At the hybrid DFT (HSE06) level, MnBi2Se2Te2 (No. 166) shows a calculated energy band gap of 1.23 eV.
According to r²SCAN+rVV10, a sheet of Sb2Se3 (Pnma) (1 layer) has a conduction band minimum below the vacuum level of 4.32 eV. Experimentally, Sb2Se3 (Pnma) has an electron affinity of 4.15 eV.
According to HSE06@PBE, Ga2AlSb3 (110) (No. 20) (17.4 Å slab) has a calculated energy band gap of 0.91 eV.
At the rev-vdW-DF2 level, the neutral V_Se defect (site 1 of 4) in TaMo3S4Se4 (No. 156) (36-atom simulation cell) shows an average outward movement of the atoms coordinating the defect site of -0.013 Å and a largest displacement of a host atom of 0.049 Å.